DFT results

| compound | space group | system | functional | remark | substitution energy [eV] |
|---|---|---|---|---|---|
| C15 NbCr₂ | Fd3̄m | Nb-site Mg, 1/8 substitution | rev-vdW-DF2 | doubtful: it includes the strain energy of another functional's geometry | 1.06 |
| In₄BiTe₂ (indium bismuth telluride) | I4₁/amd | Bi-site Pb, 1/4 substitution | PBEsol | doubtful | 0.24 |
| La₆Sb₂AsTe₃ | P1̄ | La-site Ba (next to 2 As, 1 Sb and 3 Te), 1/18 substitution | PET-MAD-S 1.6 (machine-learned potential) | - | -0.07 |
| Ti₄CrC₂N₃ | R3m | N-site F (site 1 of 3), 1/12 substitution | r2SCAN | - | -0.53 |
| Ge₁₁Si | C2 | Si-site Sn, 1/4 substitution | LDA | doubtful: it includes the strain energy of another functional's geometry | 0.15 |
| Ag₂SnTe₃ (silver tin telluride) | Cc | Te-site As (site 3 of 3), 1/18 substitution | rev-vdW-DF2 | doubtful: it includes the strain energy of another functional's geometry | 0.81 |
| TaV₂Si₆ (tantalum vanadium silicide) | C222 | Ta-site W, 1/4 substitution | HSE06 | - | 0.40 |
| CsCl-type IrAl | - | Ir-site As, 1/16 substitution | r2SCAN+SOC | - | 3.91 |
| SiO2 | I-42d | Au substituting for Si, 1 in 16 | LDA | doubtful: it includes the strain energy of another functional's geometry | 12.01 |
| Cu2SiSe3 | Cmc21 | Ga substituting for Si, 1 in 6 | BEEF-vdW | doubtful: it includes the strain energy of another functional's geometry | -0.61 |
| Y₆ScGaN₈ (yttrium scandium gallium nitride) | R3̄m | N-site Si (site 2 of 4), 1/24 substitution | r2SCAN+rVV10 | - | 6.76 |
| Li₂CuRhO₄ (lithium copper rhodium oxide) | P2/m | Cu-site Au, 1/4 substitution | MACE-MPA-0 (machine-learned potential) | - | 1.58 |
| CoSnF₆ (cobalt tin fluoride) | R3̄ | Co-site Cu, 1/4 substitution | r2SCAN | doubtful: the run may have ended in a false, metastable or unconverged electronic or spin state | 1.68 |
| CdZnO₂ (cadmium zinc oxide) | R3m | O-site Se (next to 3 Cd and 1 Zn), 1/16 substitution | HSE06 | - | 2.68 |
| GeSi₂ | P2/m | Si-site P (next to 2 Ge and 2 Si), 1/16 substitution | HSE06 | doubtful: it includes the strain energy of another functional's geometry | 0.51 |
| ZnTiNb₂O₈ (zinc titanium niobium oxide) | P2 | Zn-site Cd, 1/4 substitution | r2SCAN+D3(BJ)-ATM | - | 0.68 |